DFT results

Crystal & System & Method & Remark & Result \\
\hline
α-cristobalite SiO2(101) with 4.9 single silanols per nm² & C atom (in C12H29HfO4; bonded to 3 H and C; one of 8 alike) of reacted Hf(OiPr)4 (turned into C12H29HfO4 (with H from the slab, on O)), coverage 0.61 per nm² & r2SCAN+rVV10 & other products may be lower & C–H bond length 1.09 Å; length of the C–C bond 1.52 Å; z − z(top heavy atom of the adsorbate-free surface) 3.4 Å \\
fluorinated monoclinic HfO2(-111), with 18.3 F per nm² & C atom (bonded to 3 H and C) of intact adsorbed EtSH, coverage 0.76 per nm² & r2SCAN+rVV10 & the surface is metastable, as it has a lower form; a bond of the surface opens & C–H bond length 1.09 Å; length of the C–C bond 1.52 Å; z − z(top heavy atom of the adsorbate-free surface) 2.8 Å \\
clean Ir(111) surface & C atom (bonded to 3 H and Al) of intact adsorbed AlMe2(OiPr), coverage 0.98 per nm² & r2SCAN+rVV10 & partly dissociated, with a bond stretched by over 18% & C–H bond length 1.09 Å; C–Al bond length 1.95 Å; z − z(top heavy atom of the adsorbate-free surface) 3.7 Å \\
Ru(0001), with a quarter layer of O in hcp hollows (2×2) & C atom (in C7H5O2Ru; bonded to H, 2 C and Ru; one of 5 alike) of reacted RuCpEt(CO)2 (split into C7H5O2Ru (on Ru) and C2H5 (on Ru)), coverage 0.99 per nm² & r2SCAN+rVV10 & other products may be lower & C–H bond length 1.08 Å; min. C-C bond distance 1.42 Å; longest C–C bond 1.43 Å; C–Ru bond length 2.25 Å; z − z(top heavy atom of the adsorbate-free surface) 2.6 Å \\
Al2O3(0001) (α phase, clean surface) & C atom (bonded to H and 2 C, and to Al of the surface) of intact adsorbed ZrCp(NMe2)3, coverage 0.73 per nm² & r2SCAN+rVV10 & partly dissociated, with a bond stretched by over 18%; at best metastable, as a reacted form is lower & C–H bond length 1.09 Å; min. C-C bond distance 1.41 Å; longest C–C bond 1.46 Å; C–Al bond length to the surface 2.13 Å; z − z(top heavy atom of the adsorbate-free surface) 2.5 Å \\
H/Si(100)-(2×1) (1 ML, one H per dimer atom) & C atom (in C4H10AlO; bonded to H, O and 2 C) of the adsorbed product of the step Si-H* + AlMe2(OiPr) → Si-AlMe(OiPr)* + CH4, coverage 0.85 per nm² & r2SCAN+rVV10 & the product may have lower forms & C–H bond length 1.10 Å; C–O bond length 1.42 Å; length of the C–C bond 1.52 Å; z − z(top heavy atom of the adsorbate-free surface) 3.5 Å \\
p(2×1)-O/Mo(110) (0.5 ML, threefold hollow) & C atom (bonded to H and 2 C; one of 4 alike) of intact adsorbed benzotriazole, coverage 0.89 per nm² & r2SCAN+rVV10 & - & C–H bond length 1.08 Å; length of the C–C bond 1.39 Å; z − z(top heavy atom of the adsorbate-free surface) 2.5 Å \\